{"compound": "Fe(OH)Cl2·H2O", "space_group": "#4", "method": "r²SCAN+rVV10", "formation enthalpy [eV per atom]": -1.16}
{"compound": "YScSe3", "space_group": "#62", "method": "r²SCAN+rVV10", "formation enthalpy [eV per atom]": -2.08}
{"compound": "MnThTe3", "space_group": "#63", "method": "r²SCAN+rVV10", "mass density [g/cm3]": 7.54, "decomposition energy ΔEd (compound minus competing phases) [meV atom⁻¹]": -24, "atomization energy per atom [eV per atom]": 4.58}
{"compound": "AgGaCl5", "space_group": "#12", "method": "r²SCAN+rVV10", "net spin moment [μB/atom]": 0.00}
{"compound": "Ba3Ir7Zn4In4", "space_group": "Cmmm", "method": "r²SCAN", "incompressibility [GPa]": 110}
{"compound": "Ba4N2Se", "space_group": "#10", "method": "r²SCAN", "mass density [g/cm3]": 4.86, "atomization energy per atom [eV per atom]": 3.93}
{"compound": "GaAsO3", "space_group": "#163", "method": "DD-r²SCANH with spin-orbit coupling", "difference between the lowest direct and fundamental band gaps (E_dir − Eg) in DD-r2SCANH [eV]": 0.12}
{"compound": "ThNCl", "space_group": "#129", "method": "r²SCAN+D4", "volume per atom [Å^3/atom]": 19.3}